| Crystal | Symmetry | Method | Remark | Result |
|---|---|---|---|---|
| BaNdO(BO3) | P-62m | PBE0 | 4f moments left out | magnetization M 0.00 Bohr magnetons per atom |
| K3LuSi2O6(OH)2 | P-1 | r2SCAN, quasi-harmonic to first order | - | r²SCAN orientation-averaged coefficient of linear thermal expansion at 300 K 14.8 ppm/K; average linear thermal expansion coefficient from 300 to 1000 K calculated with r2SCAN 16.0 ppm/K; r2SCAN Grüneisen parameter γ at 300 K 1.21; r2SCAN thermal pressure coefficient at 300 K 2.60 MPa/K |